[PBE] LuSi2TaO8 (I-4), +2.4% biaxial strain in the (001) plane, other dimensions held: ⟨dNN⟩ = 1.770 Å, minimum first-shell distance around O = 1.684 Å, largest O–ligand distance in the first coordination shell = 1.693 Å
[PBEsol] Mo2TaCN2 (P-6m2), on the lattice of TaNb2CN2: ⟨dNN⟩ = 2.223 Å, mean bond length between the Mo site and its 6 nearest neighbours = 2.222 Å
[PBEsol] tetranickel nitride (Ni4N) (Pm-3m), +1% biaxial strain in the (110) plane, other dimensions held: ⟨dNN⟩ = 2.000 Å, minimum first-shell distance around Ni = 1.848 Å, largest Ni–ligand distance in the first coordination shell = 2.626 Å
[PBE] HfSTe, ultrathin sheet, +2% biaxial strain in its plane: ⟨dNN⟩ = 2.681 Å, out-of-plane distance between the outermost atoms = 3.122 Å, minimum first-shell distance around Hf = 2.563 Å, largest Hf–ligand distance in the first coordination shell = 2.563 Å
[PBE] VHf3CN3 (Amm2), +3% shear strain between [010] and [001]: ⟨dNN⟩ = 2.216 Å, minimum first-shell distance around V = 2.134 Å, largest V–ligand distance in the first coordination shell = 2.303 Å
[PBE+D3(BJ)] SnZrS2Se2 (P3m1), +2% uniaxial strain along [1-100], other dimensions held: ⟨dNN⟩ = 2.622 Å, minimum first-shell distance around Sn = 2.604 Å, largest Sn–ligand distance in the first coordination shell = 2.715 Å
[PBEsol] Pt3Gd (Pm-3m), on the lattice of GdIr3: ⟨dNN⟩ = 2.842 Å, mean bond length between the Pt site and its 12 nearest neighbours = 2.842 Å
[PBEsol] delafossite AgInO2 (R-3m), +1% biaxial strain in the (0001) plane, other dimensions held: ⟨dNN⟩ = 2.100 Å, minimum first-shell distance around O = 2.071 Å, largest O–ligand distance in the first coordination shell = 2.189 Å